Computed values

crystal; symmetry; case; method; result; expt.
CsYZnTe3; Cmcm; -; r²SCAN+rVV10; "mass density 5.21 g/cm^3; energy relative to competing phases -20 meV atom⁻¹; crystal binding energy relative to isolated atoms 3.70 eV per atom"; density 5.229 g/cm³ (orthorhombic, 153 K, calculated from X-ray cell)
zinc-blende AlAs; -; -; DD-r²SCANH with spin-orbit coupling; theoretical band gap 2.3 eV; band gap 2.17 eV (300 K)
Y4Pt9Al24; Amm2; -; r²SCAN; average volume per atom 17 A^3/atom; -
pyrochlore Lu2Ge2O7; -; -; r²SCAN+rVV10; formation enthalpy -2.9 eV per atom; -
TaSe2; No. 12; -; r²SCAN+rVV10; "average surface energy γ_avg of the Wulff particle 0.37 J m⁻²; percentage of total facet area from the dominant form in the equilibrium morphology 46 %; flatness of the Wulff polyhedron 2.35; equilibrium crystal shape (ECS) elongation 1.08; ECS sphericity 0.80; energy of formation of a 5 nm nanocrystal -0.842 eV per atom"; -
Ni6AuGe2; No. 164; -; r²SCAN; compression modulus 191 GPa; -
PdRuF6; No. 148; -; r²SCAN; compression modulus 37 GPa; -
BaCaTe2; No. 166; -; r²SCAN+rVV10; compression modulus 36 GPa; -
(0001)-oriented Zr2Be4H3 surface; No. 191; -; r²SCAN; surface energy 2.1 J m⁻²; -
CuAu-ordered CuInS2; P-4m2; (112) surface; r²SCAN; r2SCAN molecular adsorption energy of H2 -0.06 eV; -
Ag2MgSiS4; No. 82; -; HSE06; theoretical band gap 2.9 eV; -
KCa23Zr3TaO32; No. 38; -; r²SCAN0; theoretical band gap 6.7 eV; -